A surface Ta atom (bonded to 5 N, and to Se of the adsorbate; 0.6 Å below the adsorbate-free surface's top heavy atom) beside reacted H2Se (split into HSe (on Ta) and H (on N)) on distorted cubic TaN(100) without adsorbates (coverage 0.65 per nm²) was studied in r2SCAN ΔSCF on r2SCAN+rVV10 geometries (remark: its lab check passed, but had no case like this; the thin slab distorts; the surface is metastable, as it has a lower form; the slab is probably too thin, so it may be 0.4 eV off; its calibration, in a metal, may not carry over; other products may be lower), where its E_B(Ta 4f7/2) (E_F = 0, calibrated to one experimental line) equals 23.80 eV. Within RPBE//rev-vdW-DF2, the reaction Ni(CH2CHCH2)2* → Ni(CH2CHCH2)(CH2CCH2)* + H* on Ni-terminated δ-Ni2Si(100) (b < a < c) with 22.9 Ni per nm² preadsorbed (1.05 nm² cell) (remark: the program warned about an electronic state; only an estimate, as no saddle converged) is found to have a TS energy vs. gas-phase reactant of -0.72 eV. Within harmonic transition-state theory on RPBE//rev-vdW-DF2, SiH3Cl* → SiH3* + Cl* on the Si-terminated Mo3Si(110) surface with 3.7 PF3/nm² preadsorbed (1.35 nm² cell) (remark: the layer rearranges into a higher form than its reference, and a lower one may exist) is found to have a log10(k_rev/s⁻¹) at 300 °C, per site at unit coverages of 7.8 and a decadic logarithm of the reactive sticking coefficient at 300 °C in the absence of blocking by the layer of -11.2. gaseous Y(EtCp) (name: (ethylcyclopentadienyl)yttrium) was studied in binary-encounter-Bethe (BEB) theory on G0W0 levels//ωB97X-D3(BJ) (remark: not checked against measurements; a ground state's spin is unsure), where its maximum total electron-impact ionization cross section equals 24.5 Å² and its electron energy at the ionization cross section maximum equals 62 eV. acid hydrolysis of the Sc–O bond in the Sc2O3 cluster model ScF2(H2O)-OSc(OH)2(H2O) by aqueous H3O⁺ (3 further explicit waters, etchant at 1 mol/L, hydrolysis) was studied in ωB97M-V/C-PCM//B3LYP-D4 (remark: this method missed its lab check; the change with temperature is unreliable; the metal has fewer neighbors than in many solids, so may react far more easily than its film; the metal may hold too few waters; ωB97M-V's barriers on metals are below measured ones; forms with a further bridge, which can be much lower, were left out), where its log10 of the Eyring rate constant per bond (s⁻¹) at 80 °C and 1 M etchant equals 3.9 and its log10 of the Eyring rate constant per bond (s⁻¹) at 160 °C and 1 M etchant equals 5.5. Within HSE, N on O's site in θ-Al2O3 (C2/m) (on the O site with 4 Al neighbours at a mean 1.93 Å, net spin 1 μB at charge 0 and 0 μB at charge -1, in a metastable form at charge 0) (remark: such values missed their lab check) is found to have an energy released on relaxing charge state 0 from the equilibrium geometry of charge state -1 to its own of 1.47 eV, an electron–phonon coupling strength (Huang–Rhys factor) in charge state 0, from the geometry of charge state -1 of 24, an effective phonon energy ħΩ in charge state 0, along the 0/-1 configuration coordinate of 53 meV, an energy released on relaxing charge state -1 from the equilibrium geometry of charge state 0 to its own of 1.71 eV, an electron–phonon coupling strength (Huang–Rhys factor) in charge state -1, from the geometry of charge state 0 of 24 and an effective phonon energy ħΩ in charge state -1, along the 0/-1 configuration coordinate of 65 meV. the reaction BH3* → BH2* + H* on Ru(10-15) precovered with 2.4 Me-amd per nm² (1.69 nm² cell, Me-amd: N,N'-dimethylacetamidinate) was studied in harmonic transition-state theory on optB88-vdW//rev-vdW-DF2 (remark: the same calculation in rev-vdW-DF2 missed its lab check on clean surfaces' barriers), where its 200 °C forward rate constant, log10(k/s⁻¹) equals 12.6, its 300 °C forward rate constant, log10(k/s⁻¹) equals 12.7, its 400 °C forward rate constant, log10(k/s⁻¹) equals 12.8 and its log10(k_rev/s⁻¹) at 300 °C, per site at unit coverages equals 10.3. A Ga atom (bonded to 4 O at 1.80 to 1.88 Å) (the higher in coupling of 2 such) in a-InGaO (In:Ga = 1:5) (defect-free, quenched sample 7) was studied in r²SCAN (remark: such values missed their lab check; a learned potential made the glass), where its ⁷¹Ga C_Q equals -19.6 MHz and its electric field gradient asymmetry parameter equals 0.25. Within ωB97X-D3(BJ), the gas-phase protolysis Pt(CH3)(cod)I + HI → Pt(cod)I2 + CH4 (cod: 1,5-cyclooctadiene) is found to have a ΔS_rxn at 298 K and 1 bar of -16.9 J/(mol K) and a vibrational zero-point term in Δ_rH of 8.8 kJ/mol. A Ga atom (bonded to 5 O at 1.91 to 2.06 Å) in a-GaZnO (Ga:Zn = 5:1) (defect-free, quenched sample 4) was studied in HSE06 on r2SCAN geometries (remark: such values missed their lab check; a learned potential made the glass), where its ⁷¹Ga C_Q equals -5.8 MHz. Within DD-RSH-CAM, Pt incorporated on the B sublattice in Al7BN8 (Cm) (an ordered alloy) (remark: spin-orbit coupling matters here, and is left out; less sure for a partly filled d or f shell; a charge may not be stable) is found to have a triple donor level (2+/3+) above E_v of 0.10 eV and a triple donor level (2+/3+) below E_c of 5.80 eV. Within PW6B95-D3(BJ)//ωB97X-D3(BJ), the gas-phase proton-transfer reaction MoO2(CH3O)Cl + CH3OH → MoO2(CH3O)2 + HCl (remark: the same calculation in ωB97M-V missed its lab check on activation energies) is found to have a singlet TS enthalpy relative to isolated reactants (T = 298 K) of 27.0 kJ/mol. Cl incorporated on the C sublattice next to As incorporated on the Si sublattice in 4H-SiC (4H polytype, charge 0, on the Si site with 4 C at 1.89 to 1.90 Å and the C site with 4 Si at 1.88 to 1.90 Å, atom: Cl with 3 Si at 2.18 to 2.60 Å and 1 As at 2.76 Å, part of the defect) was studied in r²SCAN, where its ground-state q_Bader(Cl) equals -0.87 e. A Ga atom (bonded to 5 O; 2.43 Å from the defect) at interstitial H (charge -1; as a hydroxyl; nearest metals Ga at 2.4 Å, Ga at 2.5 Å, Ga at 2.7 Å, Ga at 2.9 Å and Ga at 3.2 Å) in a-Ga2O3 was studied in HSE06 on r2SCAN geometries (remark: such values missed their lab check; a learned potential made the glass; metals trap two of the electrons; includes a lasting rearrangement of the glass), where its ⁷¹Ga C_Q equals 8.7 MHz. An O atom (bonded to 3 In; 3.06 Å from the defect) at interstitial H (charge -1; as H on metal; nearest metals In at 1.8 Å, In at 2.2 Å, In at 2.8 Å, In at 3.0 Å and In at 3.3 Å) in a-InZnO (In:Zn = 5:1) was studied in HSE06 on r2SCAN geometries (remark: such values missed their lab check; a learned potential made the glass; the structure isn't a minimum in HSE06; usually not the lowest form at this charge), where its nuclear quadrupole coupling constant C_Q of ¹⁷O equals 4.33 MHz. silver at the symmetric [-111] tilt boundary Σ7 (321) of bcc molybdenum (1.08 solute atoms per nm²) was studied in r²SCAN (remark: this method missed its lab check), where its segregation energy at the most stable site, relative to the most stable site in bulk Mo (negative = bound) equals -0.82 eV.